Relaxed structures from a DFT study of SiH3Cl adsorbed on Si-terminated NiSi2(111) precovered with 1.7 PF3 per nm²

They can include metastable forms and reference structures, such as a clean host or a free molecule. Learned potentials proposed many of the starting structures, and made any amorphous part.

A slab (ClF6H3Ni36P2Si73), relaxed in rev-vdW-DF2 with the first 54 atoms held:
121
Lattice="11.5344 0 0 -5.7672 9.9891 0 0 0 30" pbc="T T F"
Si 0 2.22 6
Si 3.845 2.22 6
Si 7.69 2.22 6
Si -1.922 5.55 6
Si 1.922 5.55 6
Si 5.767 5.55 6
Si -3.845 8.879 6
Si 0 8.879 6
Si 3.845 8.879 6
Ni 1.922 1.11 6.785
Ni 5.767 1.11 6.785
Ni 9.612 1.11 6.785
Ni 0 4.44 6.785
Ni 3.845 4.44 6.785
Ni 7.69 4.44 6.785
Ni -1.922 7.769 6.785
Ni 1.922 7.769 6.785
Ni 5.767 7.769 6.785
Si 0 0 7.57
Si 3.845 0 7.57
Si 7.69 0 7.57
Si -1.922 3.33 7.57
Si 1.922 3.33 7.57
Si 5.767 3.33 7.57
Si -3.845 6.659 7.57
Si 0 6.659 7.57
Si 3.845 6.659 7.57
Si 1.922 1.11 9.139
Si 5.767 1.11 9.139
Si 9.612 1.11 9.139
Si 0 4.44 9.139
Si 3.845 4.44 9.139
Si 7.69 4.44 9.139
Si -1.922 7.769 9.139
Si 1.922 7.769 9.139
Si 5.767 7.769 9.139
Ni 0 0 9.924
Ni 3.845 0 9.924
Ni 7.69 0 9.924
Ni -1.922 3.33 9.924
Ni 1.922 3.33 9.924
Ni 5.767 3.33 9.924
Ni -3.845 6.659 9.924
Ni 0 6.659 9.924
Ni 3.845 6.659 9.924
Si 0 2.22 10.709
Si 3.845 2.22 10.709
Si 7.69 2.22 10.709
Si -1.922 5.55 10.709
Si 1.922 5.55 10.709
Si 5.767 5.55 10.709
Si -3.845 8.879 10.709
Si 0 8.879 10.709
Si 3.845 8.879 10.709
Si -1.889 3.308 12.272
Si 1.954 3.311 12.276
Si 5.8 3.31 12.273
Si -3.811 6.638 12.278
Si 0.035 6.642 12.273
Si 3.879 6.642 12.273
Si -5.735 9.968 12.272
Si -1.889 9.97 12.273
Si 1.955 9.972 12.275
Ni 0.03 2.194 13.058
Ni 3.883 2.197 13.058
Ni 7.725 2.204 13.066
Ni -1.879 5.524 13.065
Ni 1.96 5.536 13.056
Ni 5.8 5.527 13.064
Ni -3.81 8.86 13.06
Ni 0.034 8.859 13.063
Ni 3.881 8.859 13.065
Si 1.96 1.093 13.845
Si 3.877 4.414 13.848
Si -1.884 7.746 13.849
Si 5.809 1.087 13.851
Si 9.644 1.087 13.858
Si 0.05 4.411 13.854
Si 7.729 4.419 13.857
Si 5.804 7.747 13.852
Si 1.959 7.753 13.855
Si 0.02 2.164 15.438
Si 3.928 2.172 15.439
Si -1.822 5.489 15.443
Si 5.782 5.494 15.445
Si 1.981 5.563 15.436
Si 0.044 8.843 15.446
Si -3.792 8.888 15.439
Si 7.744 2.204 15.45
Si 3.91 8.842 15.451
Ni 1.976 1.093 16.153
Ni 5.829 1.076 16.161
Ni 9.655 1.075 16.172
Ni 0.082 4.392 16.168
Ni 3.882 4.397 16.159
Ni 7.748 4.419 16.166
Ni -1.873 7.728 16.152
Ni 5.829 7.732 16.158
Ni 1.976 7.752 16.168
Si 1.981 3.295 16.818
Si -3.787 6.629 16.799
Si -1.863 3.305 16.934
Si 5.822 3.306 16.932
Si 0.05 6.623 16.921
Si 3.902 6.624 16.934
Si -1.875 9.949 16.915
Si -5.708 9.954 16.932
Si 1.972 9.961 16.868
P -3.806 6.727 19.14
P 2.162 3.085 19.172
F 3.361 2.237 19.725
F -3.797 8.143 19.815
F 0.973 2.414 19.949
F -2.62 6.051 19.917
F 6.514 6.077 19.894
H 2.333 7.575 19.898
F 2.343 4.382 20.05
Cl -0.061 9.22 20.089
H 0.236 6.337 20.174
Si 1.023 7.525 20.599
H 1.208 7.53 22.075

A slab (ClF6H3Ni36P2Si73), relaxed in rev-vdW-DF2 with the first 54 atoms held:
121
Lattice="11.5344 0 0 -5.7672 9.9891 0 0 0 30" pbc="T T F"
Si 0 2.22 6
Si 3.845 2.22 6
Si 7.69 2.22 6
Si -1.922 5.55 6
Si 1.922 5.55 6
Si 5.767 5.55 6
Si -3.845 8.879 6
Si 0 8.879 6
Si 3.845 8.879 6
Ni 1.922 1.11 6.785
Ni 5.767 1.11 6.785
Ni 9.612 1.11 6.785
Ni 0 4.44 6.785
Ni 3.845 4.44 6.785
Ni 7.69 4.44 6.785
Ni -1.922 7.769 6.785
Ni 1.922 7.769 6.785
Ni 5.767 7.769 6.785
Si 0 0 7.57
Si 3.845 0 7.57
Si 7.69 0 7.57
Si -1.922 3.33 7.57
Si 1.922 3.33 7.57
Si 5.767 3.33 7.57
Si -3.845 6.659 7.57
Si 0 6.659 7.57
Si 3.845 6.659 7.57
Si 1.922 1.11 9.139
Si 5.767 1.11 9.139
Si 9.612 1.11 9.139
Si 0 4.44 9.139
Si 3.845 4.44 9.139
Si 7.69 4.44 9.139
Si -1.922 7.769 9.139
Si 1.922 7.769 9.139
Si 5.767 7.769 9.139
Ni 0 0 9.924
Ni 3.845 0 9.924
Ni 7.69 0 9.924
Ni -1.922 3.33 9.924
Ni 1.922 3.33 9.924
Ni 5.767 3.33 9.924
Ni -3.845 6.659 9.924
Ni 0 6.659 9.924
Ni 3.845 6.659 9.924
Si 0 2.22 10.709
Si 3.845 2.22 10.709
Si 7.69 2.22 10.709
Si -1.922 5.55 10.709
Si 1.922 5.55 10.709
Si 5.767 5.55 10.709
Si -3.845 8.879 10.709
Si 0 8.879 10.709
Si 3.845 8.879 10.709
Si -1.891 3.31 12.272
Si 1.957 3.311 12.273
Si 5.799 3.31 12.275
Si -3.813 6.639 12.273
Si 0.032 6.641 12.276
Si 3.879 6.64 12.274
Si -5.735 9.972 12.278
Si -1.889 9.971 12.274
Si 1.956 9.971 12.273
Ni 0.036 2.205 13.063
Ni 3.877 2.199 13.066
Ni 7.727 2.199 13.064
Ni -1.892 5.525 13.055
Ni 1.962 5.527 13.057
Ni 5.802 5.529 13.065
Ni -3.807 8.857 13.062
Ni 0.036 8.864 13.056
Ni 3.878 8.858 13.064
Si 0.038 4.426 13.848
Si -1.878 7.743 13.845
Si 1.954 7.744 13.847
Si 1.959 1.088 13.855
Si 5.804 1.093 13.853
Si 9.65 1.089 13.855
Si 3.886 4.415 13.853
Si 7.723 4.415 13.854
Si 5.806 7.747 13.852
Si 0.054 2.238 15.443
Si -1.904 5.497 15.436
Si 2.012 5.5 15.439
Si 5.822 5.529 15.448
Si -3.752 8.825 15.442
Si 3.862 8.828 15.446
Si 0.055 8.887 15.437
Si 3.887 2.181 15.453
Si 7.755 2.182 15.45
Ni 1.968 1.073 16.16
Ni 5.821 1.087 16.161
Ni 9.676 1.076 16.16
Ni 0.054 4.433 16.159
Ni 3.908 4.403 16.163
Ni 7.737 4.403 16.167
Ni -1.85 7.726 16.153
Ni 1.962 7.729 16.156
Ni 5.823 7.745 16.156
Si 0.055 6.631 16.812
Si -5.712 9.958 16.803
Si -1.86 3.298 16.934
Si 1.965 3.296 16.931
Si 5.824 3.301 16.864
Si -3.787 6.635 16.927
Si 3.898 6.635 16.93
Si -1.874 9.947 16.932
Si 1.979 9.955 16.933
H 3.794 2.252 19.105
P 5.791 9.868 19.142
P 0.084 6.687 19.162
F -4.635 9.014 19.843
F 4.512 9.27 19.826
F 0.157 1.222 19.94
H 5.997 1.499 19.904
F 1.278 5.973 19.888
F -1.123 6.05 19.935
F 0.144 8.093 19.852
Si 4.654 2.002 20.294
H 4.769 3.234 21.122
Cl 3.726 0.537 21.438

A slab (ClF6H3Ni36P2Si73), relaxed in rev-vdW-DF2 with the first 54 atoms held:
121
Lattice="11.5344 0 0 -5.7672 9.9891 0 0 0 30" pbc="T T F"
Si 0 2.22 6
Si 3.845 2.22 6
Si 7.69 2.22 6
Si -1.922 5.55 6
Si 1.922 5.55 6
Si 5.767 5.55 6
Si -3.845 8.879 6
Si 0 8.879 6
Si 3.845 8.879 6
Ni 1.922 1.11 6.785
Ni 5.767 1.11 6.785
Ni 9.612 1.11 6.785
Ni 0 4.44 6.785
Ni 3.845 4.44 6.785
Ni 7.69 4.44 6.785
Ni -1.922 7.769 6.785
Ni 1.922 7.769 6.785
Ni 5.767 7.769 6.785
Si 0 0 7.57
Si 3.845 0 7.57
Si 7.69 0 7.57
Si -1.922 3.33 7.57
Si 1.922 3.33 7.57
Si 5.767 3.33 7.57
Si -3.845 6.659 7.57
Si 0 6.659 7.57
Si 3.845 6.659 7.57
Si 1.922 1.11 9.139
Si 5.767 1.11 9.139
Si 9.612 1.11 9.139
Si 0 4.44 9.139
Si 3.845 4.44 9.139
Si 7.69 4.44 9.139
Si -1.922 7.769 9.139
Si 1.922 7.769 9.139
Si 5.767 7.769 9.139
Ni 0 0 9.924
Ni 3.845 0 9.924
Ni 7.69 0 9.924
Ni -1.922 3.33 9.924
Ni 1.922 3.33 9.924
Ni 5.767 3.33 9.924
Ni -3.845 6.659 9.924
Ni 0 6.659 9.924
Ni 3.845 6.659 9.924
Si 0 2.22 10.709
Si 3.845 2.22 10.709
Si 7.69 2.22 10.709
Si -1.922 5.55 10.709
Si 1.922 5.55 10.709
Si 5.767 5.55 10.709
Si -3.845 8.879 10.709
Si 0 8.879 10.709
Si 3.845 8.879 10.709
Si -1.888 3.31 12.273
Si 1.955 3.311 12.275
Si 5.8 3.311 12.273
Si -3.813 6.641 12.277
Si 0.034 6.639 12.273
Si 3.878 6.64 12.273
Si -5.734 9.971 12.273
Si -1.889 9.971 12.273
Si 1.954 9.97 12.278
Ni 0.033 2.199 13.065
Ni 3.883 2.198 13.064
Ni 7.725 2.203 13.063
Ni -1.883 5.527 13.056
Ni 1.958 5.532 13.064
Ni 5.797 5.526 13.059
Ni -3.809 8.866 13.057
Ni 0.031 8.856 13.065
Ni 3.882 8.858 13.063
Si 7.727 4.425 13.847
Si -1.892 7.743 13.848
Si 5.811 7.744 13.846
Si 1.96 1.093 13.855
Si 5.805 1.088 13.855
Si 9.65 1.088 13.854
Si 0.042 4.416 13.85
Si 3.878 4.415 13.856
Si 1.961 7.748 13.854
Si 0.043 2.181 15.45
Si 3.912 2.181 15.45
Si 7.743 2.235 15.443
Si -1.833 5.497 15.435
Si 1.979 5.533 15.448
Si 5.787 5.498 15.441
Si 0.012 8.825 15.444
Si 3.938 8.826 15.443
Si -3.791 8.89 15.438
Ni 1.977 1.089 16.168
Ni 5.831 1.073 16.162
Ni 9.66 1.075 16.161
Ni 0.066 4.404 16.16
Ni 3.891 4.402 16.169
Ni 7.745 4.429 16.157
Ni -1.889 7.726 16.159
Ni 1.976 7.747 16.16
Ni 5.839 7.729 16.155
Si -3.791 6.628 16.809
Si 1.978 9.958 16.799
Si -1.874 3.298 16.93
Si 1.976 3.295 16.858
Si 5.828 3.296 16.935
Si 0.049 6.635 16.924
Si 3.902 6.637 16.931
Si -5.717 9.954 16.934
Si -1.865 9.952 16.935
P 2.002 9.942 19.14
P 7.677 6.595 19.155
H 2.149 5.327 19.301
F 6.432 5.927 19.84
F 7.787 1.327 19.899
F -2.703 5.851 19.916
F -3.837 7.968 19.916
F 0.808 9.241 19.884
F 3.207 9.227 19.85
Cl 0.302 3.282 20.255
Si 1.181 5.154 20.419
H 0.111 6.186 20.357
H 1.882 5.209 21.73

A slab (ClF6H3Ni36P2Si73), relaxed in rev-vdW-DF2 with the first 54 atoms held:
121
Lattice="11.5344 0 0 -5.7672 9.9891 0 0 0 30" pbc="T T F"
Si 0 2.22 6
Si 3.845 2.22 6
Si 7.69 2.22 6
Si -1.922 5.55 6
Si 1.922 5.55 6
Si 5.767 5.55 6
Si -3.845 8.879 6
Si 0 8.879 6
Si 3.845 8.879 6
Ni 1.922 1.11 6.785
Ni 5.767 1.11 6.785
Ni 9.612 1.11 6.785
Ni 0 4.44 6.785
Ni 3.845 4.44 6.785
Ni 7.69 4.44 6.785
Ni -1.922 7.769 6.785
Ni 1.922 7.769 6.785
Ni 5.767 7.769 6.785
Si 0 0 7.57
Si 3.845 0 7.57
Si 7.69 0 7.57
Si -1.922 3.33 7.57
Si 1.922 3.33 7.57
Si 5.767 3.33 7.57
Si -3.845 6.659 7.57
Si 0 6.659 7.57
Si 3.845 6.659 7.57
Si 1.922 1.11 9.139
Si 5.767 1.11 9.139
Si 9.612 1.11 9.139
Si 0 4.44 9.139
Si 3.845 4.44 9.139
Si 7.69 4.44 9.139
Si -1.922 7.769 9.139
Si 1.922 7.769 9.139
Si 5.767 7.769 9.139
Ni 0 0 9.924
Ni 3.845 0 9.924
Ni 7.69 0 9.924
Ni -1.922 3.33 9.924
Ni 1.922 3.33 9.924
Ni 5.767 3.33 9.924
Ni -3.845 6.659 9.924
Ni 0 6.659 9.924
Ni 3.845 6.659 9.924
Si 0 2.22 10.709
Si 3.845 2.22 10.709
Si 7.69 2.22 10.709
Si -1.922 5.55 10.709
Si 1.922 5.55 10.709
Si 5.767 5.55 10.709
Si -3.845 8.879 10.709
Si 0 8.879 10.709
Si 3.845 8.879 10.709
Si -1.891 3.311 12.278
Si 1.957 3.312 12.274
Si 5.8 3.312 12.274
Si -3.813 6.64 12.273
Si 0.034 6.64 12.274
Si 3.878 6.642 12.275
Si -5.735 9.969 12.272
Si -1.89 9.97 12.276
Si 1.956 9.969 12.273
Ni 0.039 2.197 13.061
Ni 3.881 2.205 13.056
Ni 7.722 2.197 13.064
Ni -1.887 5.532 13.062
Ni 1.958 5.53 13.064
Ni 5.804 5.529 13.066
Ni -3.816 8.855 13.055
Ni 0.039 8.856 13.057
Ni 3.88 8.862 13.067
Si 1.967 1.084 13.847
Si 5.799 1.084 13.849
Si 0.039 4.418 13.849
Si -1.886 7.755 13.845
Si 9.651 1.09 13.857
Si 3.883 4.423 13.855
Si 7.728 4.417 13.856
Si 1.964 7.746 13.852
Si 5.8 7.746 13.855
Si 0.093 2.167 15.441
Si 3.9 2.229 15.438
Si 7.703 2.166 15.445
Si 1.969 5.513 15.45
Si -1.87 5.561 15.442
Si -3.826 8.828 15.436
Si 0.088 8.828 15.438
Si 5.832 5.513 15.453
Si 3.899 8.861 15.451
Ni 0.049 4.404 16.149
Ni 1.995 1.067 16.155
Ni 5.803 1.067 16.158
Ni 9.667 1.089 16.164
Ni 3.901 4.417 16.165
Ni 7.753 4.403 16.162
Ni 1.986 7.734 16.162
Ni 5.814 7.735 16.168
Ni -1.871 7.759 16.152
Si -1.865 3.3 16.806
Si -1.869 9.957 16.811
Si 1.97 3.291 16.928
Si 5.825 3.293 16.935
Si -3.785 6.627 16.932
Si 0.04 6.627 16.923
Si 3.901 6.631 16.87
Si -5.71 9.966 16.929
Si 1.974 9.966 16.933
H 1.845 5.402 19.027
P -1.804 3.377 19.148
P -1.862 9.936 19.16
F -1.8 4.793 19.819
F 3.916 1.329 19.903
F -0.571 2.724 19.861
F 8.563 2.697 19.944
F -3.065 9.243 19.889
F -0.662 9.229 19.881
H 2.042 7.668 19.965
Si 2.308 6.222 20.18
H 3.751 5.98 20.454
Cl 1.213 5.606 21.837

A slab (ClF6H3Ni36P2Si73), relaxed in rev-vdW-DF2 with the first 54 atoms held:
121
Lattice="11.5344 0 0 -5.7672 9.9891 0 0 0 30" pbc="T T F"
Si 0 2.22 6
Si 3.845 2.22 6
Si 7.69 2.22 6
Si -1.922 5.55 6
Si 1.922 5.55 6
Si 5.767 5.55 6
Si -3.845 8.879 6
Si 0 8.879 6
Si 3.845 8.879 6
Ni 1.922 1.11 6.785
Ni 5.767 1.11 6.785
Ni 9.612 1.11 6.785
Ni 0 4.44 6.785
Ni 3.845 4.44 6.785
Ni 7.69 4.44 6.785
Ni -1.922 7.769 6.785
Ni 1.922 7.769 6.785
Ni 5.767 7.769 6.785
Si 0 0 7.57
Si 3.845 0 7.57
Si 7.69 0 7.57
Si -1.922 3.33 7.57
Si 1.922 3.33 7.57
Si 5.767 3.33 7.57
Si -3.845 6.659 7.57
Si 0 6.659 7.57
Si 3.845 6.659 7.57
Si 1.922 1.11 9.139
Si 5.767 1.11 9.139
Si 9.612 1.11 9.139
Si 0 4.44 9.139
Si 3.845 4.44 9.139
Si 7.69 4.44 9.139
Si -1.922 7.769 9.139
Si 1.922 7.769 9.139
Si 5.767 7.769 9.139
Ni 0 0 9.924
Ni 3.845 0 9.924
Ni 7.69 0 9.924
Ni -1.922 3.33 9.924
Ni 1.922 3.33 9.924
Ni 5.767 3.33 9.924
Ni -3.845 6.659 9.924
Ni 0 6.659 9.924
Ni 3.845 6.659 9.924
Si 0 2.22 10.709
Si 3.845 2.22 10.709
Si 7.69 2.22 10.709
Si -1.922 5.55 10.709
Si 1.922 5.55 10.709
Si 5.767 5.55 10.709
Si -3.845 8.879 10.709
Si 0 8.879 10.709
Si 3.845 8.879 10.709
Si -1.889 3.312 12.273
Si 1.955 3.31 12.278
Si 5.801 3.312 12.273
Si -3.813 6.642 12.275
Si 0.032 6.639 12.273
Si 3.878 6.64 12.273
Si -5.735 9.969 12.273
Si -1.889 9.969 12.273
Si 1.955 9.97 12.277
Ni 0.032 2.197 13.063
Ni 3.885 2.197 13.064
Ni 7.726 2.205 13.055
Ni -1.886 5.529 13.064
Ni 1.958 5.53 13.064
Ni 5.8 5.529 13.063
Ni -3.81 8.863 13.066
Ni 0.03 8.854 13.057
Ni 3.884 8.855 13.059
Si 5.814 1.083 13.848
Si 9.644 1.084 13.847
Si 1.96 7.753 13.846
Si 1.961 1.09 13.856
Si 0.037 4.417 13.854
Si 3.883 4.417 13.853
Si 7.726 4.423 13.852
Si -1.89 7.746 13.855
Si 5.81 7.746 13.854
Si 0.013 2.165 15.443
Si 3.941 2.163 15.442
Si 7.746 2.231 15.434
Si 5.808 5.513 15.446
Si 1.976 5.561 15.445
Si 0.02 8.824 15.438
Si 3.933 8.827 15.441
Si -3.79 8.865 15.448
Si -1.856 5.512 15.451
Ni 1.979 1.09 16.164
Ni 5.844 1.065 16.16
Ni 9.648 1.067 16.158
Ni 0.06 4.402 16.161
Ni 3.894 4.401 16.159
Ni 7.742 4.42 16.163
Ni -1.877 7.735 16.167
Ni 5.832 7.734 16.166
Ni 1.977 7.755 16.155
Si 1.977 3.299 16.799
Si 1.978 9.956 16.809
Si -1.867 3.293 16.934
Si 5.819 3.29 16.922
Si -3.788 6.631 16.856
Si 0.058 6.626 16.936
Si 3.892 6.624 16.931
Si -5.714 9.966 16.933
Si -1.864 9.965 16.932
P 1.989 3.384 19.14
P 2.041 9.867 19.154
H 5.924 5.761 19.322
F 1.992 4.8 19.82
F 3.248 9.114 19.819
F 0.809 2.71 19.925
F 3.21 2.734 19.887
F 0.846 9.172 19.898
F 7.868 1.23 19.951
Cl -2.875 5.304 20.229
H 6.33 3.558 20.317
Si 6.613 5.015 20.413
H 6.202 5.538 21.744
